1. CrNbSe4 (space group Pmn21), freestanding sheet, 1-layer: HSE06 net magnetic moment 0.48 μB/atom
2. delta′-NbN (space group P63/mmc), Ti-for-Nb substitution (Ti_Nb), 25% Ti-doped: PBE lattice constant a 2.974 Å, lattice constant c 5.463 Å, mean distance from the doped site to its 6 nearest neighbours 2.164 Å, change in volume per atom -2.559 %